DFT results

In3Ag2Au5 [C2/c], (001) surface, d_slab = 5.2 Å by HSE06 -> WF 4.24 eV
PdRh2La2, film with its surfaces parallel to the (100) planes, thickness ≈ 9 Å, indices referred to the ordered cell by r2SCAN -> WF 2.96 eV
Ga3PtBa, film with its surfaces parallel to the (100) planes, approximately 11 Å thick, with Ge on the outermost Ga sites by r2SCAN -> WF 3.65 eV
GaInTe [P3m1], (11-20) surface, d_slab = 10.4 Å by TM -> WF 3.93 eV
RhMgSi2 [Cmcm], (010) surface, d_slab = 4.5 Å by HSE06 -> WF 4.42 eV
TiNiAl2 [P3m1], (11-20) surface, 8.4 Å film by r2SCAN -> WF 3.54 eV
PdRh4, film with its surfaces parallel to the (001) planes, slab thickness ca. 14 Å, Miller indices {110} referred to the underlying cubic lattice by PBEsol -> WF 4.89 eV
InPdBa [P213], (001) surface, d_slab = 10.7 Å by r2SCAN -> WF 3.15 eV
ZrAuIn [P63mc], (11-20) surface, 9.1 Å film by r2SCAN -> WF 4.41 eV
Sn3Cu2, film with its surfaces parallel to the (0001) planes, thickness ≈ 8 Å by SG4 -> WF 3.89 eV
Sn4AgSb5 [I4/mmm], (001) surface, d_slab = 15.0 Å by r2SCAN (remark: doubtful) -> WF 4.37 eV
Al3Ir [Cmcm], (010) surface, d_slab = 9.5 Å by PBEsol -> WF 4.49 eV
Ga2CuNi3Zr2 [P3m1], (11-20) surface, d_slab = 8.2 Å by HSE06 -> WF 4.21 eV
NiPt2CoFe6 [P4mm], (110) surface, d_slab = 5.8 Å by PBEsol -> WF 4.97 eV
ZrSi2-type HfGe2, (110) surface, d_slab = 7.3 Å by PBEsol -> WF 3.32 eV
La4AgIn [P4/mmm], (110) surface, 5.5 Å film by r2SCAN -> WF 3.14 eV
Ni4Pt3 [Immm], (010) surface, d_slab = 5.4 Å by r2SCAN -> WF 5.03 eV
PdPt2Fe3 [P2/m], (001) surface, d_slab = 13.0 Å by PBEsol -> WF 5.10 eV
Sc2Ni2Si [C2/c], (010) surface, 5.0 Å film by vdW-DF3-opt2 -> WF 3.85 eV
AlB2 [P6/mmm], (10-11) surface, d_slab = 14.2 Å by LDA -> WF 4.59 eV
VMo2S3Se3 [Cm], two-dimensional crystal, 1-layer-thick film by rev-vdW-DF2 (remark: doubtful) -> WF 5.64 eV
ZnCoFe, film with its surfaces parallel to the (110) planes, approximately 10 Å thick, with Ir on the outermost Co sites by r2SCAN -> WF 5.07 eV
Al3Zn [P4/mmm], (110) surface, d_slab = 8.0 Å by r2SCAN -> WF 4.52 eV
Zn3PdRh2 [P4/mmm], (110) surface, d_slab = 8.4 Å by r2SCAN+D3(BJ)+SOC -> WF 4.75 eV
NbO, film with its surfaces parallel to the (110) planes, approximately 10 Å thick, with Ta on the outermost Nb sites by vdW-DF2 -> WF 3.42 eV
RhIr8 [I4/mmm], (100) surface, d_slab = 4.1 Å by PBEsol -> WF 4.93 eV
Ir2Sn3 [C2/c], (110) surface, 10.3 Å film by PBEsol -> WF 4.49 eV
Y5Au4Al [P4/mmm], (110) surface, 5.0 Å film by r2SCAN -> WF 3.36 eV
MnSi2 [I4/mmm], (001) surface, d_slab = 7.3 Å by BLYP+SOC -> WF 4.17 eV
Ni3Ge2 [R-3m], (0001) surface, d_slab = 6.1 Å by HSE06 -> WF 4.70 eV
AgPt2Mo [P4/mmm], (110) surface, d_slab = 7.9 Å by r2SCAN+SOC -> WF 4.76 eV
AlGa2PtLa [Imm2], (100) surface, d_slab = 12.8 Å by rev-vdW-DF2 -> WF 4.10 eV